Task: estimate the SevenNet-l3i5 (machine-learned potential) result for Al4N2AsP (space group Cc, monoclinic).
Answer: energy relative to the composition-weighted average of Al2NP and Al2NAs in their Pmn21 forms -0.639 meV/atom